Q: What does LAK with a full core hole on r2SCAN geometries give for an O atom (neighbours Zn at 1.89 Å (which has 4 O), Zn at 1.91 Å (4 O), In at 2.11 Å (6 O)) in am-InGaZnO4 (quenched sample no. 4, free of defects, convolved with a 1 eV broadening function, energies calibrated on the observed peak of ZnO) (remark: not checked against measurements; a learned potential made the glass)?
A: The cross section at the 1st of 3 maxima in the O K-edge NEXAFS spectrum is 0.95 Mb, the σ_abs at O K-edge peak 2 of 3 is 0.97 Mb and the photoabsorption cross-section σ at the 3rd of 3 O K-edge peaks is 0.31 Mb.

Task: estimate the r2SCAN with a full core hole result for an O atom (neighbours Zn at 1.92 Å (which has 4 O), Zn at 2.01 Å (4 O), Zn at 2.04 Å (4 O), In at 2.09 Å (6 O)) in amorphous indium-zinc oxide (1:3 In:Zn) (quenched sample no. 3, free of defects, convolved with a 1 eV broadening function, energies calibrated on the observed peak of ZnO) (remark: not checked against measurements; a learned potential made the glass).
Answer: cross section at the 1st of 3 maxima in the O K-edge NEXAFS spectrum 0.87 Mb, σ_abs at O K-edge peak 2 of 3 0.83 Mb and photoabsorption cross-section σ at the 3rd of 3 O K-edge peaks 0.78 Mb

Q: What does r2SCAN with half a core hole give for an O atom (neighbours Ga at 1.81 Å (which has 4 O), Zn at 2.05 Å (4 O), In at 2.14 Å (6 O)) in amorphous In-Ga-Zn-O (In:Ga:Zn = 4:2:3) (quenched sample no. 4, free of defects, convolved with a 1 eV broadening function, energies calibrated on the observed peak of ZnO) (remark: not checked against measurements; a learned potential made the glass)?
A: The cross section at the 1st of 3 maxima in the O K-edge NEXAFS spectrum is 1.07 Mb, the σ_abs at O K-edge peak 2 of 3 is 0.94 Mb and the photoabsorption cross-section σ at the 3rd of 3 O K-edge peaks is 0.60 Mb.

Task: estimate the r2SCAN with half a core hole result for an O atom (of a hydroxyl; neighbours Zn at 2.04 Å (which has 4 O), In at 2.14 Å (6 O), Ga at 2.18 Å (5 O); H at 1.022 Å; 1.02 Å from the defect) at interstitial H (charge +1; as a hydroxyl; nearest metals Zn at 2.4 Å, Ga at 2.5 Å, In at 2.6 Å, In at 2.7 Å and In at 2.7 Å) in amorphous In-Ga-Zn-O (In:Ga:Zn = 2:1:1) (broadened by 1 eV, energy scale aligned to the experimental peak of ZnO) (remark: not checked against measurements; a learned potential made the glass).
Answer: cross section at the 1st of 3 maxima in the O K-edge NEXAFS spectrum 0.77 Mb, σ_abs at O K-edge peak 2 of 3 0.77 Mb and photoabsorption cross-section σ at the 3rd of 3 O K-edge peaks 1.78 Mb